Compound & Space group & Case & Method & Remark & Line resistivity at 295 K (5 nm CD, aspect ratio 1) [μΩ cm] & Line resistivity at 295 K (10 nm CD, aspect ratio 1) [μΩ cm] & Line resistivity at 295 K (20 nm CD, aspect ratio 1) [μΩ cm] \\
\hline
Au$_3$In & Pmmn, #59 & (111) top surface, current along [10$\bar{1}$], single crystal, fully diffuse surfaces, setting with a < b & r2SCAN + a Boltzmann size-effect model & not checked against measurements; its bulk resistivity comes from a calculation that missed its lab check & 31.0 & 20.6 & 15.5 \\